MS-PBEl run on zirconium tantalum carbide ZrTaC2 [P3m1], neutral Zr-on-Ta antisite (site 1 of 3), relative to the pure elements, supercell of 36 atoms (remark: doubtful: it includes the strain energy of another functional's geometry) finished: formation energy E_f = -0.76 eV
HSEsol run on Ti-V-Mn compound TiV5Mn4 [P4/mmm], (101) slab, 11.2 Å thick finished: calculated E_g = 0.00 eV
PBEsol run on strontium palladium silicide SrPdSi [P213], (001) slab, 13.0 Å thick finished: work function Φ = 3.33 eV
EAM (force field) run on Ti-Cu compound TiCu8 [I4/mmm], (100) slab, 7.7 Å thick finished: E_surf = 1.69 J m⁻²
r2SCAN+SOC run on A15 Ta3Au [Pm-3n], Y replacing Au, sublattice concentration 1/8 finished: electronic DOS in a window of about ±0.4 eV centered on the Fermi energy = 0.983 states/eV per atom
r2SCAN run on SnGe2As4 [P-42m] finished: cell parameter a = 5.532 Å, unit cell dimension c = 5.718 Å
r2SCAN+SOC run on Ti-Zn-Ga compound Ti4ZnGa11 [P4mm] finished: formation enthalpy = -0.39 eV atom⁻¹
r2SCAN+D4 run on indium gallium selenide InGa3Se4 [Cm], nanosheet, N = 2 layers (remark: doubtful) finished: ionization energy = 5.91 eV
HISS run on Cs3K2AuAs2 [R-3m] (remark: doubtful) finished: hole effective mass (harmonic mean over directions) = 1.082 m_e
vdW-DF2 run on rubidium silver sulfide RbAgS3, film with its surfaces parallel to the (001) planes, film thickness ~10 Å, plane indexed on the ordered lattice, O replacing the outermost S atoms finished: CBM depth below vacuum = 3.44 eV
r2SCAN run on Cs2SiF6 [Fm-3m], Ga substituting for Si, 1 in 4 (remark: doubtful) finished: substitution energy = 6.98 eV
HSE06 run on LaIr2PdAl4 [R-3m], (10-10) surface, 6.1 Å film (remark: doubtful: it includes the strain energy of another functional's geometry) finished: E_surf = 1.66 J m⁻²
PBEsol run on Ta2Nb2Mn [I4/mmm], neutral Nb vacancy, 25-atom cell finished: electronic DOS in a window of about ±0.4 eV centered on the Fermi energy = 0.889 states/eV per atom
r2SCAN run on Zr-Ti-Ga compound Zr2TiGa2 [C2/m], Ta replacing Ti, sublattice concentration 1/7 finished: electronic DOS in a window of about ±0.4 eV centered on the Fermi energy = 0.863 states/eV per atom
rVV10 run on SnSb2Te4 [R-3m], As substituting for Sn, 1 in 4 finished: substitution energy = 1.30 eV
BEEF-vdW run on (100)-oriented SrRu2SiP surface [I4mm], 4.1 Å thick finished: work function Φ = 4.17 eV
r2SCAN run on AlB2N3 [Pm], Sb substituting for N (site 4 of 6), 1 in 36 finished: substitution energy = 10.22 eV
HISS run on GdVO4, (100) film, about 7 Å thick, with S for the outermost O finished: CBM depth below vacuum = 4.34 eV
PBEsol run on scandium nickel boride Sc2Ni6B [Fm-3m] finished: formation enthalpy = -0.53 eV atom⁻¹
rSCAN run on Cu2Al4AsPSe4 [C222] finished: electron band mass = 0.26 m_e
HSE06 run on Sr2MgTeO6 [C2/m], S substituting for O (5-fold site), 1 in 24 finished: cell parameter a = 9.915 Å, b-axis lattice constant = 5.599 Å, unit cell dimension c = 5.635 Å, average distance from the impurity site to the 2 nearest atoms = 2.333 Å, atomic volume change ΔΩ/Ω_0 = 3.922 %
r2SCAN run on BaGeAs2O8 [C2/m], neutral Ge-on-As antisite, 36-atom host supercell finished: calculated maximum gap around the Fermi energy = 3.179 eV, calculated energy gap between occupied and unoccupied states = 0.492 eV
PBEsol run on CuPS3 [C2/m] finished: formation enthalpy = -0.21 eV atom⁻¹
HSE06+D3(BJ) run on TaSn3S4Se4 [Pm] (remark: doubtful: it includes the strain energy of another functional's geometry) finished: formation enthalpy = -0.61 eV atom⁻¹
PET-MAD-S 1.6+D3(BJ) (machine-learned potential) run on Hf5S8Se2 [C2/m] finished: average volume per atom = 22.9 Å³ per atom
HSE06 run on indium aluminum phosphide In2AlP3 [C222], neutral Al self-interstitial, relative to the pure elements, supercell of 24 atoms (remark: doubtful: it includes the strain energy of another functional's geometry) finished: formation energy E_f = 4.05 eV
HSE06 run on (11-20)-oriented GaSiO3 surface [P-31m], 4.7 Å thick (remark: doubtful: the cells may differ in a second way, such as a distortion that only some of them made, so their differences needn't come from the stated change) finished: calculated E_g = 4.81 eV
PBEsol run on Mg-Ga-Al compound Mg5Ga4Al4 [P-1], neutral missing Ga atom, 26-atom host supercell finished: electronic DOS in a window of about ±0.4 eV centered on the Fermi energy = 0.413 states/eV per atom
HSE06 run on lanthanum gold oxide LaAuO3 [P21/m] finished: calculated maximum gap around the Fermi energy = 3.396 eV, calculated energy gap between occupied and unoccupied states = 3.396 eV
PBEsol run on hafnium zirconium silicide Hf7ZrSi8 [Cm] finished: average volume per atom = 16.8 Å³ per atom
r2SCAN run on MgLaAu2Zn2 [P-3m1], (11-20) surface, 8.9 Å film finished: average nearest-neighbor distance ⟨d_NN⟩ = 2.718 Å, slab thickness between the outermost nuclei = 6.931 Å, minimum atomic pair distance r_min = 2.545 Å
PBEsol run on TaVCuPtPd12 [Immm] finished: bulk elastic modulus = 217 GPa